Computed values

SiH3SiHSiH3 adsorbed on the N(CH3)2-precovered Si-terminated TaSi2(10-12) surface (3.9 N(CH3)2/nm²), A = 1.53 nm² by rev-vdW-DF2 (remark: the layer rearranges into a higher form than its reference, and a lower one may exist; an adsorbed state may be short-lived) → nearest-neighbour Si_ads–Ta_surf distance 2.63 Å, shortest silicon-silicon bond from adsorbate to surface 2.43 Å, nearest-neighbour H_ads–Ta_surf distance 1.89 Å, longest Si-H bond length in the adsorbate 1.70 Å, maximum Si–Si bond distance in the adsorbate 2.55 Å